Calculated properties

With DFT-r2SCAN, we obtain for Cs₂K₂TeO₅ (P4₂/mnm, No. 136) a maximum phonon wavenumber of 713 cm⁻¹, a highest LO phonon frequency at Γ of 712 cm⁻¹, a mean vibrational frequency of 252 cm⁻¹, a Debye temperature θ_D from the average phonon frequency of 484 K, a width of the widest forbidden frequency range between phonon bands of 117 cm⁻¹ and a ZPE of 46.9 meV per atom. With r2SCAN+U, we obtain for Ba₂MnCrO₆ (C2/m, No. 12) a maximum phonon wavenumber of 692 cm⁻¹ and a highest LO phonon frequency at Γ of 684 cm⁻¹. Calculations on ThB4O8 (C2/c) with DFT-r2SCAN yield a maximum phonon wavenumber of 1273 cm⁻¹, a highest LO phonon frequency at Γ of 1273 cm⁻¹, a mean vibrational frequency of 631 cm⁻¹, a Debye temperature θ_D from the average phonon frequency of 1211 K, a width of the widest forbidden frequency range between phonon bands of 0 cm⁻¹ and a ZPE of 117.4 meV per atom. Calculations on V4SiTe4S4 (F-43m) with DFT-r2SCAN (remark: may be too low, without LO-TO splitting) yield a maximum phonon wavenumber of 417 cm⁻¹. With DFT-r2SCAN, we obtain for Zn₄Se₃S (R3m, No. 160) a maximum phonon wavenumber of 329 cm⁻¹, a highest LO phonon frequency at Γ of 329 cm⁻¹, a mean vibrational frequency of 168 cm⁻¹, a Debye temperature θ_D from the average phonon frequency of 322 K, a width of the widest forbidden frequency range between phonon bands of 0 cm⁻¹ and a ZPE of 31.2 meV per atom. Calculations on Co₈Ir (I4/mmm, No. 139) with DFT-r2SCAN yield a maximum phonon wavenumber of 288 cm⁻¹, a mean vibrational frequency of 195 cm⁻¹, a Debye temperature θ_D from the average phonon frequency of 374 K, a width of the widest forbidden frequency range between phonon bands of 0 cm⁻¹, a ZPE of 36.3 meV per atom and a heat capacity per unit mass at constant volume and 298 K of 0.313 J/g·K. With DFT-r2SCAN, we obtain for defect wurtzite C₂HN₃ a maximum phonon wavenumber of 3335 cm⁻¹, a highest LO phonon frequency at Γ of 3335 cm⁻¹, a mean vibrational frequency of 1008 cm⁻¹, a Debye temperature θ_D from the average phonon frequency of 1935 K, a width of the widest forbidden frequency range between phonon bands of 1577 cm⁻¹ and a ZPE of 187.6 meV per atom. Calculations on AgMn₂GeTe₄ (I4̄2m, No. 121) with r2SCAN+rVV10 (remark: may be too low, without LO-TO splitting) yield a maximum phonon wavenumber of 202 cm⁻¹. With DFT-r2SCAN, we obtain for GdV₆Sn₆ (P6/mmm, No. 191) a maximum phonon wavenumber of 289 cm⁻¹, a mean vibrational frequency of 164 cm⁻¹, a Debye temperature θ_D from the average phonon frequency of 315 K, a width of the widest forbidden frequency range between phonon bands of 0 cm⁻¹, a ZPE of 30.5 meV per atom and a heat capacity per unit mass at constant volume and 298 K of 0.260 J/g·K. With DFT-r2SCAN, we obtain for Ag₃SeO₃F₃ (R3, No. 146) (remark: may be too low, without LO-TO splitting) a maximum phonon wavenumber of 722 cm⁻¹. With r2SCAN+rVV10, we obtain for Tl₂GeSe₃ (P1̄, No. 2) a maximum phonon wavenumber of 313 cm⁻¹, a highest LO phonon frequency at Γ of 313 cm⁻¹, a mean vibrational frequency of 107 cm⁻¹, a Debye temperature θ_D from the average phonon frequency of 205 K, a width of the widest forbidden frequency range between phonon bands of 50 cm⁻¹ and a ZPE of 19.9 meV per atom. With DFT-r2SCAN, we obtain for LaMg2Pd (Cmcm) a maximum phonon wavenumber of 253 cm⁻¹, a mean vibrational frequency of 146 cm⁻¹, a Debye temperature θ_D from the average phonon frequency of 281 K, a width of the widest forbidden frequency range between phonon bands of 54 cm⁻¹, a ZPE of 27.2 meV per atom and a heat capacity per unit mass at constant volume and 298 K of 0.323 J/g·K. Calculations on SrCa₂Bi₂ (P3̄m1, No. 164) with r2SCAN+rVV10 yield a maximum phonon wavenumber of 211 cm⁻¹, a highest LO phonon frequency at Γ of 188 cm⁻¹, a mean vibrational frequency of 109 cm⁻¹, a Debye temperature θ_D from the average phonon frequency of 210 K, a width of the widest forbidden frequency range between phonon bands of 13 cm⁻¹ and a ZPE of 20.3 meV per atom. With r2SCAN+rVV10, we obtain for EuIBr (Pnma, No. 62) a maximum phonon wavenumber of 151 cm⁻¹, a highest LO phonon frequency at Γ of 151 cm⁻¹, a mean vibrational frequency of 85 cm⁻¹, a Debye temperature θ_D from the average phonon frequency of 164 K, a width of the widest forbidden frequency range between phonon bands of 0 cm⁻¹ and a ZPE of 15.9 meV per atom. Calculations on Ta₂MoO₆ (P3̄1m, No. 162) with r2SCAN+U (remark: may be too low, without LO-TO splitting) yield a maximum phonon wavenumber of 724 cm⁻¹. With DFT-r2SCAN, we obtain for Zn₃MnSe₄ (P4̄3m, No. 215) a maximum phonon wavenumber of 257 cm⁻¹, a highest LO phonon frequency at Γ of 257 cm⁻¹, a mean vibrational frequency of 147 cm⁻¹, a Debye temperature θ_D from the average phonon frequency of 281 K, a width of the widest forbidden frequency range between phonon bands of 29 cm⁻¹ and a ZPE of 27.3 meV per atom.